monoclinic Rb$_2$Zn$_2$ThSeS$_4$ (C2/c); HSE06; calculated minimum direct energy gap 2.44 eV; calculated E$_g$ (with SOC) 2.41 eV
orthorhombic BaPbS$_2$ (Amm2); HSE06; calculated energy band gap 2.7 eV
Sr5PtBi3 (P63/mcm), (10-11) surface; r2SCAN+rVV10; γ$_{surf}$ 0.7 J m-2
(0001) hexagonal Ti$_3$C$_2$Bi surface (P6$_3$/mmc); r²SCAN; work function φ 4.8 eV
hexagonal Ti$_4$SiN$_3$ (P6$_3$/mmc), V$_{\mathrm{N}}$ (q = 0) defect, N-rich; r²SCAN; ΔE$_f$ 3.0 eV
barium tungstate-II; r²SCAN; calculated density 7.18 g/cc; E$_{compound}$ − E$_{competing}$ phases 35 meV atom⁻¹; E$_{coh}$ per atom 6.40 eV atom⁻¹; vs experiment: BaWO4 (tetragonal, I41/a): density = 6.35 g/cm³
monoclinic Cs$_2$BaSrBr$_6$ (P2$_1$/c); r2SCAN+U ΔSCF, scaled to measurement; estimated energy of the first Ce³⁺ 4f–5d absorption band 3.58 eV
monoclinic NiPtP$_4$ (P2$_1$/c); r2SCAN+rVV10; heat of formation -0.6 eV atom⁻¹
trigonal GaAlCl$_6$ (P$\bar{3}$1m); r2SCAN+rVV10; modulus of elasticity in shear 11 GPa; Young modulus 29 GPa
Sr2NiIrO6 (Pmn21); r2SCAN+U; modulus of elasticity in shear 58 GPa; Young modulus 153 GPa
trigonal Ag$_2$Pt$_3$TiSe$_6$ (P$\bar{3}$m1); r2SCAN+rVV10; modulus of elasticity in shear 24 GPa; Young modulus 64 GPa
Ca2GdTaO6 (P21/c); r²SCAN; heat of formation -3.4 eV atom⁻¹
orthorhombic CeThO$_4$ (Pmmn); HSE06; calculated energy band gap 3.5 eV
orthorhombic Li$_2$ZnSiSe$_4$ (Pmn2$_1$); r2SCAN+rVV10; bulk modulus 42 GPa
(0001) hexagonal Sr$_5$In$_2$Al$_3$Sn surface (P$\bar{6}$m2); r²SCAN (remark: on the Sr side of (0001), next to In and Sr); activation barrier E$_a$ for dissociative adsorption of H$_2$(g) calculated with the r2SCAN functional 0.47 eV; dissociative chemisorption energy of H$_2$ with fragments on neighbouring sites at the r²SCAN level -0.29 eV; E$_{TS}$(H$_2$ dissociation, r²SCAN) 0.47 eV
orthorhombic W$_8$CoAl (Cmmm); r²SCAN; heat of formation 0.0 eV atom⁻¹
VRe2 (I4/mmm), (101) surface; r²SCAN; γ$_{surf}$ 3.7 J m-2
monoclinic La$_4$CuAl$_3$O$_{12}$ (P2$_1$/c); r²SCAN; atomic volume 11 Å³/atom
triclinic Ba$_{24}$In$_{15}$BiP$_{32}$ (P1); HSEsol; atomic volume 29 Å³/atom
orthorhombic Nb$_2$Ge (Pnma); r²SCAN; net magnetization 0.0 μB/atom
trigonal Ga$_{12}$SbAs$_2$P$_9$ (P31m); r2SCAN+rVV10; modulus of elasticity in shear 53 GPa; Young modulus 131 GPa
monoclinic Cs$_3$AlO$_3$ (C2/m); G0W0@r2SCAN (with r2SCAN's spin-orbit coupling added); calculated lowest direct G₀W₀ quasiparticle gap including SOC 5.24 eV; calculated energy difference between the lowest direct and fundamental quasiparticle gaps (G₀W₀ including spin–orbit coupling) 0.14 eV
rhombohedral Li$_2$Fe$_3$Ni$_{18}$B$_6$ (R$\bar{3}$m); r²SCAN; atomic volume 10 Å³/atom
rhombohedral SrSi$_2$S$_5$ (R$\bar{3}$c); r²SCAN; net magnetization 0.0 μB/atom
monoclinic Cs$_2$CaZrO$_4$ (P2/c); r2SCAN+rVV10; calculated density 5.49 g/cc; E$_{compound}$ − E$_{competing}$ phases 89 meV atom⁻¹; E$_{coh}$ per atom 5.41 eV atom⁻¹
orthorhombic Hg$_2$ZnS$_3$ (Cmc2$_1$); G0W0@r2SCAN (with r2SCAN's spin-orbit coupling added); calculated lowest direct G₀W₀ quasiparticle gap including SOC 1.25 eV; calculated energy difference between the lowest direct and fundamental quasiparticle gaps (G₀W₀ including spin–orbit coupling) 0.00 eV
orthorhombic Ti$_4$CuAu$_3$ (Pmm2); LDA; atomic volume 15 Å³/atom
rhombohedral Zr$_2$NiAl$_3$ (R$\bar{3}$m); r²SCAN; atomic volume 17 Å³/atom
BaCa2O3 (P-3m1); r2SCAN, without spin-orbit coupling, over all directions; electron band mass 0.61 m_e
rhombohedral AlSiTe$_3$ (R$\bar{3}$); HSE06+D3; heat of formation -0.3 eV atom⁻¹
tetragonal Mn$_2$Ir$_3$Pd$_2$ (I4/mmm); r²SCAN; bulk modulus 210 GPa
Ni6Mo2Sb2O17 (P-1); r2SCAN+U+rVV10; bulk modulus 87 GPa